crystalline V₃WN₄ in contact with amorphous ZrO₂, interfacial oxygen 7 nm⁻²
functional: r2SCAN with HSE06 band edges
remark: a learned potential made the glass; doubtful
hole barrier: 2.696 eV

amorphous Zn0.8Ga0.2O1.1 on GaN
functional: r2SCAN with hybrid band edges
remark: a learned potential made the glass
hole barrier: 0.626 eV

Pd₃Tl in contact with amorphous Al₂O₃
functional: r2SCAN with HSE06 band edges
remark: a learned potential made the glass; doubtful
hole barrier: 3.88 eV

crystalline Ta₃HfC₄ in contact with amorphous ZrO₂, interfacial oxygen 4.5 nm⁻²
functional: r2SCAN with HSE06 band edges
remark: a learned potential made the glass; doubtful
hole barrier: 4.076 eV